1. ordered Ba0.5Sr0.5Sb in P-62m: r²SCAN+rVV10 volume 40.0 Å³ per atom
2. AgIrO4 in P-1: r²SCAN volume 12.2 Å³ per atom